Calculated properties

According to PBEsol, cubic ZnNaCs2F6 (space group Fm-3m) (+0.5% equibiaxial strain in (111)) has an energy difference ΔE with respect to the unstrained lattice of 0.190 meV/atom and a direction-averaged in-plane stress σip (positive for tension) of 0.364 GPa.
According to r²SCAN, monoclinic WCu2O5 (space group C2/m) has a lattice parameter a of 9.504 Å, a unit-cell edge length b of 6.578 Å, a cell parameter along the c axis of 8.138 Å, a mass per unit volume of 5.975 g/cm^3, an average nearest-neighbor distance of 1.840 Å and a cell angle beta (conventional cell) of 121.3 deg.
According to PBEsol, cubic NiUBa2O6 (space group Fm-3m) has a volume per atom of 14.0 Å³/atom.
According to PET-OMat-S (machine-learned potential), hexagonal PdCo3 (space group P-6m2) has a formation enthalpy of 0.06 eV/atom.
At the HSE06 level, monoclinic TaCuLi2S4 (space group Pc) shows a theoretical band gap of 2.59 eV.
According to PBEsol+DMFT, L12 Pd3Cr (space group Pm-3m) (-0.8% equibiaxial strain in (001)) has a largest long-lived d-shell local moment in the paramagnetic state of 4.268 μB and a largest instantaneous d-electron local moment of 4.367 μB.
According to WC, cubic Pd3Ru (space group Pm-3m) (remark: doubtful) has an average electron speed at the Fermi level of 3.319 10⁵ m/s.
At the HSE06 level, monoclinic NbRbCl6 (space group C2/m) (at the lattice parameters of RbVCl6) shows a theoretical band gap of 3.39 eV.
At the CAM-B3LYP level, hexagonal Ta7YO19 (space group P-6c2) shows a theoretical direct gap Eg,dir of 7.920 eV.
At the r²SCAN level, tetragonal VInCd2As4 (space group I-4) (under biaxial strain of +1.5% in the (001) plane, other dimensions fixed) shows a density of electronic states g(E) within roughly 0.2 eV on either side of the Fermi level of 0.094 states/eV per atom, an energy difference ΔE with respect to the unstrained lattice of 4.701 meV/atom and a direction-averaged in-plane stress σip (positive for tension) of 1.844 GPa.
At the PET-OMat-S (machine-learned potential) level, tetragonal Ag4FeSc5 (space group P4/mmm) shows an incompressibility of 84 GPa.
According to r2SCAN+rVV10, WSe3 (space group P-421m) has a density of electronic states g(E) within roughly 0.4 eV on either side of the Fermi level of 0.581 states/eV per atom.